Calculated properties

Task: estimate the r2SCAN result for LaPd3Ge2 (space group P63/mmc).
Answer: plasma frequency 5.15 eV, rms Fermi velocity 6.54 ×10⁵ m/s, resistivity times mean free path 12.6 ×10⁻¹⁶ Ω m², lowest plasma frequency 3.43 eV, highest plasma frequency 5.82 eV and resistivity times mean free path along best axis 10.1 ×10⁻¹⁶ Ω m²

Q: What does HSE06 give for K2CmF7 (space group C2/c, #15)?
A: The calculated least direct gap is 1.00 eV and the calculated band gap with spin-orbit coupling is 1.02 eV.

Q: What does r2SCAN give for half-Heusler HfRuSb?
A: The electrons per atom (filled shells, Sb 5p) is 3.5 and the band centre from the Fermi level (filled shells, Sb 5p) is -3.37 eV.

Q: What does r2SCAN give for Ti5NbAl2 (space group I4/mmm, #139)?
A: The field gradient Vzz (Nb) is 5.45 ×10²¹ V/m², the field gradient's asymmetry (Nb) is 0.00, the quadrupole coupling size (Nb) is 42.2 MHz, the highest NQR line (Nb) is 7.03 MHz, the field gradient Vzz (Al) is -1.60 ×10²¹ V/m² and the field gradient's asymmetry (Al) is 0.00.